{"compound": "CH2F2/hydroxylated m-HfO2(-111), OH density 2.3 nm⁻² terminal and 2.3 nm⁻² bridging", "system": "intact molecule, surface coverage 0.76 nm^-2", "method": "r²SCAN+rVV10", "d_min(F_ads-Hf_surf) [Å]": 2.37, "largest C-F bond length change upon adsorption [Å]": 0.046, "largest C-H bond length change upon adsorption [Å]": -0.005}